PBEsol gives FePd6Au (P4/mmm) a volume of 14.6 Å³ per atom.